With GGA-PBE, we obtain for Al₃CuIn₂O₈ (space group Cm) a heat of formation of -2.13 eV atom⁻¹.